Simulation summary

Calculations on WMoSSe3 [Cm] with PBE+D3(BJ) yield a lattice parameter along the a axis of 25.91 Å, a lattice constant b of 3.247 Å and a length of lattice vector c of 5.617 Å. With PBEsol, we obtain for Cu_Co in CoNi3O4 [P2/m] (1 out of 4) a lattice parameter along the a axis of 5.081 Å, a lattice constant b of 2.896 Å, a length of lattice vector c of 5.089 Å, an average distance from the dopant site to its 6 nearest neighbors of 2.119 Å and a change in cell volume per atom of 0.190 %. Calculations on In3AlP3Sb [Cm] with PBEsol yield a lattice parameter along the a axis of 7.241 Å, a lattice constant b of 4.193 Å, a length of lattice vector c of 14.00 Å, a mass per unit volume of 4.649 g/cm^3, an average nearest-neighbor distance of 2.512 Å and a mean In–neighbor distance (4 nearest neighbors) of 2.615 Å. Calculations on Ge_Ga in InGaN2 [P3m1] (1 out of 9) with PBEsol yield a lattice parameter along the a axis of 3.358 Å, a length of lattice vector c of 5.520 Å, an average distance from the dopant site to its 4 nearest neighbors of 1.933 Å and a change in cell volume per atom of 0.606 %.